First-principles data

Task: estimate the r2SCAN+rVV10 result for rhombohedral Sb2Te3 in R-3m, #166.
Answer: lattice thermal conductivity along the most conductive direction at 300 K (BTE, r2SCAN) 2.05 W/m·K

Task: estimate the r2SCAN result for cubic Hf3InN in Pm-3m, #221.
Answer: density 12.50 g cm⁻³, signed distance to the hull of all other phases (positive above) 165 meV per atom, cohesive energy E_c 6.05 eV/atom and DOS at the Fermi level 0.57 per eV per atom

Q: What does r2SCAN+rVV10 give for SbAs2Se6 in C2/c?
A: The B_0 is 29 GPa.

Q: What does r2SCAN give for Sc3S in Cmcm?
A: The B_0 is 75 GPa.